When [La(C6H5O7)(OH)(H2O)5]- (solvent: water) (square antiprismatic, singlet, ligand bound by 2 carboxyl O, protonated at alcohol O; ligand, in any protonation state: citrate) is calculated with B3LYP-D4/C-PCM with no outer waters, the smallest bond length r(La–O) to a ligand carboxyl group is 2.554 angstrom, the max r(La–O) for bound carboxyl O is 2.559 angstrom, the La–OH bond length is 2.427 angstrom, the shortest lanthanum–water bond length is 2.613 angstrom and the greatest lanthanum–oxygen bond length to an aqua ligand is 2.796 angstrom.

When dissociation of adsorbed SiH3CH3 into SiH2CH3* and H* on Si-terminated TaSi2(10-12) bearing 3.9 N(CH3)2 per nm² (periodic surface cell of 1.53 square nanometres) is calculated with harmonic transition-state theory on r2SCAN+rVV10//rev-vdW-DF2 (remark: the same calculation in rev-vdW-DF2 missed its lab check on clean surfaces' barriers; an adsorbed state may be short-lived; the surface itself rearranges; the layer rearranges into a higher form than its reference, and a lower one may exist; getting through the layer probably has a higher barrier), the log10 k_fwd (s⁻¹) at 200 °C is 11.9, the log10 k_fwd (s⁻¹) at 300 °C is 11.7 and the log10 k_fwd (s⁻¹) at 400 °C is 11.5.

When interstitial H in amorphous In-Sn oxide (In:Sn = 5:1) (155-atom sample no. 4) is calculated with DD-PBE0 + transition-state theory with r2SCAN prefactors (remark: a learned potential made the glass; the activation energy is too high, to judge by measurements on In-Ga-Zn oxides), the diffusion activation energy of the defect (charge state +1, 100–400 °C) is 1.45 eV and the log10 of the frequency factor D0 for diffusion in cm²/s, charge +1, 100–400 °C is -1.4.

When the reaction O-H* + SiH3(NiPr2) → O-SiH3* + HNiPr2 (first ligand exchange) on amorphous Al2O3 with 7.2 OH per nm² (1.11 nm² cell) is calculated with rev-vdW-DF2//r2SCAN+rVV10 (remark: not checked against measurements; one patch of a glass that a learned potential made), the E_ads of the unreacted molecule (negative = bound) is -0.81 eV, the ΔE_rxn from the separated reactants to the separated products is -0.72 eV, the energy change from the separated reactants to the separated products, at the energetically preferred site found is -0.94 eV, the ΔE_rxn from the separated reactants to the adsorbed products, prior to desorption is -1.01 eV and the E_des of the gaseous product is 0.29 eV.

When an O atom (bonded to 2 In and 1 Ga; 3.72 Å from the defect) at an O vacancy (charge +2; the missing O was bonded to 2 Ga and 1 Zn; nearest metals Ga at 1.7 Å, Ga at 2.3 Å, Zn at 2.5 Å, Ga at 3.4 Å and Zn at 3.7 Å) in amorphous 2:3:1 indium-gallium-zinc oxide is calculated with HSE06 on r2SCAN geometries (remark: such values missed their lab check; a learned potential made the glass; includes a lasting rearrangement of the glass), the oxygen-17 quadrupolar coupling C_Q is 5.06 MHz.

When Ir on In's site in InAlP2 in P-4m2 is calculated with r2SCAN with HSE06 band edges, the ZPL energy for hole capture by the -1 charge state is 1.38 eV, the relaxation energy for hole capture in charge state -1 is 0.14 eV, the average phonon energy for hole capture in charge state -1 is 36 meV, the HR factor S, lower limit (h⁺ capture, charge state -1) is 4.1, the classical activation energy for non-radiative capture of a hole by the defect with charge -1 is 2.65 eV and the free-to-bound emission linewidth at 300 K (hole capture in charge state -1) is 0.22 eV.

We ran ωB97M-V//r2SCAN+rVV10 on the reaction H(g) + F* → HF(g) (abstraction by a radical) at a surface Si atom at a step's edge on otherwise H-terminated 4H-SiC(000-1) with bilayer steps (H adsorbed on a neighbouring Si atom, 2.62 nm² slab cell) (remark: r2SCAN+rVV10 missed its lab check on barriers) and found that its ΔE‡ (from the adsorbed state) is 1.76 eV, its transition state energy with respect to the isolated reactants is 1.79 eV, its reverse barrier height with respect to the products in their adsorbed state is 1.24 eV and its overall activation energy, largest rise from any state to a later one, with desorption included is 1.79 eV.

When interstitial Ni (Ni_i) diffusion in zinc-blende boron nitride (path: the lowest for long-range travel, charge 0) is calculated with r2SCAN (remark: it may have changed its form; not checked against measurements), the minimum hopping barrier among orientations at ε = -1% under uniaxial stress σ ∥ [110] is 1.332 eV and the minimum hopping barrier among orientations at ε = +1% under uniaxial stress σ ∥ [110] is 1.343 eV.

We ran HSE06 on r2SCAN geometries on SiGe (F-43m) with 6.25% of the Si atoms replaced by Se (1.5×10²¹ cm⁻³) (ordered alloy, periodic neutral dopants on -43m-symmetry sites, pristine r2SCAN cell, no SOC) (remark: not checked against measurements) and found that its calculated undoped band-gap energy Eg0 is 1.091 eV.

When wurtzite AlN containing 8.33 at.% yttrium relative to total cations ((0001) epitaxial film, 0% biaxial strain, alloy modeled by one Al44Y4N48 SQS, polarization reversal of 48 formula units along the lowest path found without constraints) is calculated with HSE06 on r2SCAN+rVV10 geometries (remark: not checked against measurements), the ferroelectric switching barrier is 71.7 meV per formula unit.

When *Ru(CO)5 decomposition to *Ru(CO)4 + *CO over the Al-terminated (100) facet of RuAl already covered by 22.3 Ru adatoms per nm² (periodic surface cell of 1.61 square nanometres) is calculated with RPBE//rev-vdW-DF2 (remark: the program warned about an electronic state; the search may have missed a lower arrangement of the layer; no saddle was found on the path), the peak energy of the proposed reaction pathway with respect to the gaseous reactant is -3.89 eV and the change in peak energy of the proposed reaction pathway from the clean surface, both referenced to the gas phase is -3.24 eV.

We ran RPBE on r2SCAN geometries on Cd diffusing by the vacancy mechanism in tantalum hemicarbide in P-3m1 (replacing tantalum, with a tantalum-site vacancy as its partner) (remark: not checked against measurements) and found that its binding energy of the solute–vacancy pair (positive values mean binding) is 1.15 eV.

When interstitial O in cubic Y2O3 in Ia-3 (charge +2, C1 symmetry, local vibrational mode: the 2nd highest of 2, an asymmetric O-O-O stretch) is calculated with r2SCAN (remark: its lab check passed, but had no case like this), the harmonic wavenumber shift Δν on substituting ¹⁸O for ¹⁶O at the defect's oxygen site is -15.6 cm-1.

When a surface Ta atom (bonded to 5 N, and to N of the adsorbate; 0.5 Å below the adsorbate-free surface's top heavy atom; one of 2 alike) beside intact adsorbed Sn(NMe2)4 on bare cubic TaN(100), distorted (coverage 0.65 per nm²) is calculated with r2SCAN ΔSCF on r2SCAN+rVV10 geometries (remark: its lab check passed, but had no case like this; the thin slab distorts; the surface is metastable, as it has a lower form; the slab is probably too thin, so it may be 0.4 eV off; its calibration, in a metal, may not carry over; at best metastable, as a reacted form is lower), the Ta 4f7/2 core-level binding energy relative to EF (calibrated against one experimental peak) is 23.90 eV.

We ran r2SCAN on N at a substitutional site next to Si at a substitutional site in diamond (carbon) (charge -1, Cs symmetry, atom: the defect's N, with 2 C and 1 Si as neighbours) and found that its single-atom spring constant k_max along the stiffest direction with all other atoms clamped is 67.2 eV/Å², its middle eigenvalue of the on-site force-constant matrix with all other atoms held fixed is 65.4 eV/Å² and its on-site IFC (softest axis, other atoms fixed) is 18.6 eV/Å².

When a bilayer of WSiGeN4 (N-Ge-N-W-N-Si-N from the bottom) on WSi2N4 with its upper layer shifted 1/6 of the cell's long diagonal from AbBcBbA AbBcBbA stacking (sites lettered from the bottom, anions in capitals, strained to a common lattice, AbBcBbA BcCaCcB is at 1/3) is calculated with r2SCAN+rVV10 (remark: not checked against measurements), the relative energy with respect to AbBcBbA BcCaCcB stacking is 43.03 meV per unit cell, the interlayer distance between facing atomic planes is 3.193 angstrom and the electrostatic potential jump from the vacuum below to the vacuum above is 570.3 mV.